First-principles data

Within DFT-HSE06, a nickel interstitial (Ni_i) in zirconium silicate (I41/amd, no. 141) (remark: a lower state may be missing; this method missed its lab check on levels) is found to have a 300 K emission peak width (FWHM) for capture of a VBM hole by the +1 charge state of 0.77 eV.
Silver at the aluminum position (AgAl) in rhombohedral LAO was studied in DD-RSH-CAM, where its emission bandwidth at 300 K for electron capture by a center of charge 0 equals 0.76 eV.
Within DD-RSH-CAM, a nitrogen interstitial (N_i) in luzonite Ga0.75Al0.25As (an ordered alloy) (remark: a lower state may be missing; this method missed its lab check on levels) is found to have an emission bandwidth at 300 K for electron capture by a center of charge 0 of 0.40 eV.
Molybdenum at the indium position (MoIn) in ordered In0.25Al0.75As (P-43m, no. 215) (an ordered alloy) was studied in DD-RSH-CAM, where its emission bandwidth at 300 K for electron capture by a center of charge +1 equals 0.26 eV.
Within DFT-HSE06, tantalum at the gallium position (TaGa) in ordered Ga0.25Al0.75P (P-43m, no. 215) (an ordered alloy) is found to have a 300 K emission peak width (FWHM) for capture of a VBM hole by the 0 charge state of 0.23 eV.
Within DD-RSH-CAM, platinum at the germanium position (PtGe) in rutile germania is found to have an emission bandwidth at 300 K for electron capture by a center of charge +1 of 0.67 eV.
Molybdenum at the magnesium position (MoMg) in ordered Mg0.125Zn0.875Se (F-43m, no. 216) (an ordered alloy) was studied in DFT-HSE06, where its emission bandwidth at 300 K for electron capture by a center of charge +2 equals 0.35 eV.
Within DFT-HSE06, Pt on Ti's site in rhombohedral BaTiO3 (R3m) (remark: a charge may not be stable) is found to have a 300 K emission peak width (FWHM) for capture of a VBM hole by the -1 charge state of 0.79 eV.
Within DD-RSH-CAM, manganese at the indium position (MnIn) in ordered In0.5Al0.5P (P-4m2, no. 115) (remark: this method missed its lab check on levels) is found to have an emission bandwidth at 300 K for electron capture by a center of charge 0 of 0.23 eV.
Cadmium at the magnesium position (CdMg) in magnesium aluminate spinel was studied in DD-RSH-CAM, where its emission bandwidth at 300 K for electron capture by a center of charge +1 equals 0.81 eV.